Crystal  Symmetry  Case  experimental value  Functional  Remark  Result
CuAg3Cl4  P-43m, no. 215  -  -  r2SCAN+D3(BJ)  -  calculated band gap 0.71 eV
Cu2GaScO4  P-3m1  neutral Cu-on-Sc antisite, 32-atom cell  -  DFT (PBEsol)  doubtful  cell spin magnetic moment 1.999 μB; highest spin magnetic moment among all atomic sites 0.733 μB
Si5C3  Pm, no. 6  neutral missing Si atom (site 3 of 5), Si-rich limit, 32-atom supercell  -  DFT (PBEsol)  -  defect formation enthalpy ΔHf -0.12 eV
K2NaCoF6  F-43m, no. 216  -  -  MS2  doubtful  density of states within about 0.4 eV of the Fermi energy 0.394 states/eV per atom; spin polarisation in the vicinity of the Fermi level -95.09 %
(010)-oriented marcasite FeTe2 surface  Pnnm, no. 58  15.6 Å thick film  -  DFT-LDA  doubtful: it includes the strain energy of another functional's geometry  γ_surf 1.17 J/m2
(001)-oriented B20 NiSi surface  P213, no. 198  8.9 Å thick film  NiSi (Pnma): work function 4.82 eV  r2SCAN+rVV10  -  work function Φ 4.86 eV
HfZrN2  P-3m1, no. 164  neutral missing N atom (next to 6 Zr), 36-site supercell  -  DFT (PBEsol)  -  density of states within about 0.4 eV of the Fermi energy 0.323 states/eV per atom
Ge2P2Te  P-3m1, no. 164  sheet, 2-layer slab  -  PBE+D3(BJ)  -  cleavage energy 0.66 J/m2
ScSb3Se2Te4  Cm  neutral Te-on-Sb antisite (site 2 of 3), 30-atom cell  -  PBE+D3(BJ)  -  average outward displacement of the defect's nearest neighbors 0.013 angstrom; maximum host-atom displacement 0.036 angstrom
Na3Ag2Cl5  Immm, no. 71  neutral missing Ag atom, 30-site supercell  -  DFT (PBEsol)  -  highest spin magnetic moment among all atomic sites 0.122 μB
Ga3Al3P2As4  Cm, no. 8  -  -  GFN1-xTB (tight binding)  -  Voigt–Reuss–Hill shear modulus 32.18 GPa; Young's modulus (Voigt–Reuss–Hill average) 82.69 GPa; polycrystalline Poisson's ratio ν (Hill average) 0.285; theoretical Vickers hardness (Hv, empirical model) 4.859 GPa
In2TeSe  Cm, no. 8  sheet, 1-layer slab  -  r2SCAN+D3(BJ)  -  conduction band minimum below the vacuum level 4.07 eV
(11-20)-oriented Al2BAs3 surface  P3m1, no. 156  3.8 Å thick film  -  HSE06@PBE  -  ionization potential 5.86 eV
PbSnS2  R-3m, no. 166  -  PbSnS2 (Pnma): optical gap 1.05 eV  hybrid DFT (HSE06)  -  calculated band gap 0.38 eV
Ca3AsPO8  R3m, no. 160  -  -  DFT-LDA  doubtful: it includes the strain energy of another functional's geometry  formation enthalpy -2.85 eV/atom
CdZnTe2  P3m1, no. 156  Bi substitutional on Cd (site 1 of 3), 1-in-9 replacement  -  DFT (PBE)  doubtful  ΔE_sub 1.98 eV
SrZrNi4P4  C2/m, no. 12  neutral Ni-on-P antisite defect (site 1 of 2), 30-site supercell  -  DFT (PBE)  -  density of states within about 0.4 eV of the Fermi energy 0.474 states/eV per atom
SnSi5C6  P3m1, no. 156  neutral missing Si atom (site 3 of 5), 48-atom supercell, elemental reference states  -  DFT-LDA  doubtful: it includes the strain energy of another functional's geometry  defect formation enthalpy ΔHf 7.28 eV
(110)-oriented InSb-I surface  -  11.7 Å thick film  -  DFT (PBEsol)  doubtful: it includes the strain energy of another functional's geometry  γ_surf 0.43 J/m2
Pb6Sn4SeS3Te6  C2, no. 5  -  -  DFT (PBEsol)  -  formation enthalpy -0.38 eV/atom
Al3BN4  Cmc21  Si substituting for B, 1 in 8  -  DFT (PBE)  -  a-axis length 6.056 angstrom; lattice constant b 10.47 angstrom; unit cell dimension c 4.784 angstrom; mean dopant–neighbour distance over the 4 closest atoms 1.777 angstrom; volumetric strain based on volume per atom 1.365 %
LiAg3O2  Ibam  -  -  DFT (PBE)  -  formation enthalpy -0.58 eV/atom
Zr2PbSi  Pmn21, no. 31  -  -  MACE-MPA-0 (machine-learned potential)  -  V/N 21.4 Å3/atom
Pd4AuAgSn4  Pm  Sb substituting for Sn (site 3 of 4), 12.5% Sb  -  DFT (r2SCAN)  -  density of states within about 0.4 eV of the Fermi energy 0.302 states/eV per atom